A Cu<sub>Ca</sub> center in CaMgF<sub>4</sub> [I4<sub>1</sub>md, tetragonal] (1 in 4) was studied in DFT-PBE, where its substitution energy equals 7.27 eV.
A Sb<sub>Pt</sub> center in PtCuAsS<sub>2</sub> [Cmc2<sub>1</sub>, orthorhombic] (1 in 6) was studied in optB86b-vdW (remark: doubtful: it includes the strain energy of another functional's geometry), where its substitution energy equals 1.86 eV.
Within TPSS, a Sn<sub>Al</sub> center (site 1 of 2) in InAl<sub>2</sub>P<sub>3</sub> [P3m1, trigonal] (1 in 8) (remark: doubtful: it includes the strain energy of another functional's geometry) is found to have a substitution energy of 1.96 eV.
Within MACE-MPA-0+D3(BJ) (machine-learned potential), a Si<sub>N</sub> center in Ge<sub>3</sub>N<sub>4</sub> [I-43d, cubic] (1 in 16) is found to have a substitution energy of 2.25 eV.
A Si<sub>P</sub> center in InAlPAs [Pmm2, orthorhombic] (1 in 8) was studied in PET-OMAD-S (machine-learned potential), where its substitution energy equals 1.65 eV.
A Sc<sub>Hf</sub> center in alpha-Hf (1 in 36) was studied in PET-OMAD-S (machine-learned potential), where its substitution energy equals -0.05 eV.
Within DFT-PBE, a Co<sub>Pt</sub> center in α-TiPt (1 in 16) is found to have a substitution energy of 1.32 eV.
Within DFT-PBE, a C<sub>Ge</sub> center in wurtzite SiGe (1 in 24) (remark: doubtful: it includes the strain energy of another functional's geometry) is found to have a substitution energy of 1.34 eV.
Within DFT-r2SCAN, a P<sub>C</sub> center (site 1 of 2) in 4H-SiC (1 in 16) (remark: doubtful: it includes the strain energy of another functional's geometry) is found to have a substitution energy of 3.14 eV.
Within DFT (LDA), a Zn<sub>Ga</sub> center in CuPt-ordered GaAlAs<sub>2</sub> (1 in 7) (remark: doubtful: it includes the strain energy of another functional's geometry) is found to have a substitution energy of 0.90 eV.
Within optB88-vdW, a Sc<sub>Ta</sub> center in TaWSe<sub>4</sub> [P-6m2, hexagonal] (1 in 4) is found to have a substitution energy of -0.97 eV.
Within DFT-PBEsol, an Al<sub>Zn</sub> center in CdZnSe<sub>2</sub> [P-4m2, tetragonal] (1 in 8) (remark: doubtful) is found to have a substitution energy of 0.50 eV.
Within PET-MAD-S 1.6 (machine-learned potential), a Te<sub>Se</sub> center (site 3 of 5) in Cd<sub>3</sub>Hg<sub>3</sub>SSe<sub>5</sub> [P3m1, trigonal] (1 in 15) is found to have a substitution energy of 0.48 eV.
A Si<sub>As</sub> center (site 5 of 6) in GaB<sub>5</sub>As<sub>6</sub> [Cm, monoclinic] (1 in 18) was studied in DFT (LDA) (remark: doubtful: it includes the strain energy of another functional's geometry), where its substitution energy equals 0.11 eV.
A Br<sub>S</sub> center (next to 2 Pd and 1 Pt) in PtPdTe<sub>2</sub>S<sub>2</sub> [Pm, monoclinic] (1 in 8) was studied in PET-OMat-S (machine-learned potential) (remark: doubtful: it includes the strain energy of another functional's geometry), where its substitution energy equals -0.05 eV.
Within DFT-r2SCAN, a Sc<sub>Ti</sub> center (site 1 of 2) in Ti<sub>2</sub>Si<sub>3</sub>C<sub>5</sub> [P3m1, trigonal] (1 in 6) is found to have a substitution energy of 1.59 eV.